When the Rh-Co-Hg-Al compound RhCoHgAl (F-43m) (on the lattice of RhCoZnAl) is calculated with HSE06, the calculated band gap is 0.00 eV.

When the Pt-Pd-Sn compound PtPdSn4 (P4/mmm) is calculated with PBEsol, the calculated band gap is 0.00 eV.